Simulation summary

| Formula | Space group | Case | Method | Remark | Smallest bond angle (at the Sb core) [degrees] | Largest bond angle (at the Sb core) [degrees] | Lowest change in an atom's Voronoi volume from the bulk (at the Sb core) [%] | Highest change in an atom's Voronoi volume from the bulk (at the Sb core) [%] |
|---|---|---|---|---|---|---|---|---|
| GaSb | F-43m | perfect 60° dislocation, Burgers vector 1/2⟨110⟩, line along ⟨110⟩, glide plane (111), core structure: Ga core: glide set, with a 5/7 ring and a single period; Sb core: glide set, with a 5/7 ring and its core atoms paired along the line, dipole array with cores 21 Å apart | r2SCAN meta-GGA | not checked against measurements | 73 | 156 | -7.0 | 15.1 |